| compound | case | method | remark | result |
|---|---|---|---|---|
| amorphous SiO₂ surface with 4.1 OH groups per nm² | band of the O-H stretch of OH bonded to Hf (the lower in wavenumber of 2 such; one mode per cell) at the reacting site after the step O-H* + O-Hf(OH)3* → (O)2Hf(OH)2* + H2O (earlier: HfCl4 binds at O-H and loses Cl as HCl, then H2O replaces the grafted group's Cl with OH, releasing HCl (three times)), lateral cell size 1.5 nm² | DFT (PBEsol) | not checked against measurements; one small patch, and a learned potential made the glass; the product may have lower forms; rough, from few k-points | infrared intensity (per cell, summed over both in-plane directions) 120 km/mol |
| hydroxyl-terminated monoclinic HfO₂(1̄11) with 2.3 terminal and 2.3 bridged OH per nm² | band of the bend of OH bonded to Hf (one mode per cell) at the reacting site after the step O-H* + RuCp2 → O-Ru(C5H5)* + CpH, lateral cell size 1.3 nm² | r²SCAN+rVV10 | not checked against measurements; the product may have lower forms | infrared intensity (per cell, field normal to the surface) 5.1 km/mol |
| β-Si3N4(0001) with 6.0 NH2 and 6.0 NH per nm² | band of the symmetric N-H stretch of weakly hydrogen-bonded NH2 bonded to Si (one mode per cell) at the reacting site after the step N-H* + N-Hf(NH2)3* → (N)2Hf(NH2)2* + NH3 (earlier: HfCl4 binds at N-H and loses Cl as HCl, then NH3 replaces the grafted group's Cl with NH2, releasing HCl (three times)), 1.5 nm² cell | DFT (PBEsol) | not checked against measurements; the product may have lower forms | infrared intensity (per cell, field normal to the surface) 0.0 km/mol |
| bare Si(001) slab with the (2×1) reconstruction | band of the Si-Ge stretch of GeH2 bonded to C and Si (mixed with the motion of the slab's own bonds; rock of GeH2 bonded to C and Si; one mode per cell) at the reacting site after the step GeH3CH3(g) → GeH2CH3* + H* (at the two atoms of one dimer (bare Si and bare Si)), lateral cell size 2.4 nm² | r²SCAN+rVV10 | not checked against measurements; the product may have lower forms; less sure, as it couples to atoms that were held | infrared intensity (per cell, field normal to the surface) 0.2 km/mol |
| OH-terminated α-Al₂O₃(11̄02) with 4.1 terminal OH nm⁻² and 4.1 bridging OH nm⁻² | band of the O-H stretch of OH bonded to Al (4 modes per cell) at the reacting site before the step O-H* + HfCl4 → O-HfCl3* + HCl, lateral cell size 1.2 nm² | DFT (PBEsol) | not checked against measurements; rough, from few k-points | infrared intensity (per cell, summed over both in-plane directions) 28 km/mol |
| amorphous InGaZnO₄ surface with 6.9 OH groups per nm² | band of the bend of OH bonded to Ga (one mode per cell) at the reacting site before the step O-H* + O-Si(SiCl3)Cl2* → (O)2Si(SiCl3)Cl* + HCl (earlier: Si2Cl6 binds at O-H and loses Cl as HCl; SiCl3 = trichlorosilyl), lateral cell size 1.2 nm² | DFT (PBEsol) | not checked against measurements; one small patch, and a learned potential made the glass; rough, from few k-points | infrared intensity (per cell, summed over both in-plane directions) 97 km/mol |
| clean (110) surface of molybdenum | band of the O-H stretch of OH bonded to three Mo (one mode per cell) at the reacting site after the step H2O → OH* + H* (H2O dissociates at a bond to H), lateral cell size 1.1 nm² | r²SCAN+rVV10 | not checked against measurements; the product may have lower forms | infrared intensity (per cell, field normal to the surface) 45 km/mol |